First-principles data

orthorhombic Al4GaY [Immm] / r²SCAN / DOS at the Fermi level 0.37 per eV per atom
orthorhombic Ni5SrSi3 [Cmcm] / r²SCAN / DOS at the Fermi level 0.44 per eV per atom
orthorhombic CrWSc [Imma] / r²SCAN / DOS at the Fermi level 1.00 per eV per atom
rhombohedral Mo6LuS8 [R-3] / r²SCAN / DOS at the Fermi level 0.36 per eV per atom
orthorhombic In4La [Imma] / r²SCAN / DOS at the Fermi level 0.43 per eV per atom
orthorhombic Ta5Ge [Cmmm] / r²SCAN / DOS at the Fermi level 0.58 per eV per atom
tetragonal Ru2WV [P4/mmm] / r²SCAN / DOS at the Fermi level 0.58 per eV per atom
tetragonal ZnAgMn [P4/nmm] / r²SCAN / DOS at the Fermi level 0.41 per eV per atom
Ti16C5N3 [Cm] / r²SCAN / DOS at the Fermi level 0.63 per eV per atom
rhombohedral AuPt4 [R-3m] / r²SCAN / DOS at the Fermi level 1.47 per eV per atom
tetragonal ordered Mg0.5Zn0.5Au [P4/mmm] / r²SCAN / DOS at the Fermi level 0.25 per eV per atom
orthorhombic iron diselenide (FeSe2) [Cmce] / r2SCAN+rVV10 / DOS at the Fermi level 0.62 per eV per atom